Formula & Space group & System & Functional & Result \\
\hline
InAl3As4 & P-43m & Fe on Al's site, an ordered alloy & HSE06 & distance between Fe and its nearest neighbor As in the 0 charge state 2.46 Å; magnitude of the Fe displacement from its lattice site for defect charge 0 0.00 Å; distance between Fe and its nearest neighbor As in the -1 charge state 2.49 Å; magnitude of the Fe displacement from its lattice site for defect charge -1 0.00 Å \\
ordered Ga$_{0.875}$Al$_{0.125}$As & F-43m & Fe$_\text{i}$ center, alloy with ordered site occupancies & DD-RSH-CAM & distance between Fe and its nearest neighbor As in the +2 charge state 2.50 Å; distance between Fe and its nearest neighbor Ga in the +1 charge state 2.56 Å \\